Calculated properties

formula; case; theory; remark; C_Q (e²qQ/h) of ¹⁷O [MHz]
glassy InGaZnO4; "O atom (bonded to 1 In, 1 Ga and 1 Zn; 3.54 Å from the defect) at an O vacancy holding two H (charge +2; as one H on metal and a hydroxyl; the missing O was bonded to 2 Ga and 1 Zn; nearest metals Ga at 2.0 Å, Zn at 2.1 Å, Ga at 2.5 Å, Ga at 3.1 Å and In at 3.4 Å)"; HSE06 on r2SCAN geometries; "such values missed their lab check; a learned potential made the glass"; 5.64
amorphous phase of In-Ga-Zn-O with 1:3:2 cation stoichiometry; O atom (bonded to 2 Ga and 1 Zn at 1.84 to 2.00 Å), defect-free, quenched sample 7; r2SCAN with semicore states; "such values missed their lab check; a learned potential made the glass"; 4.09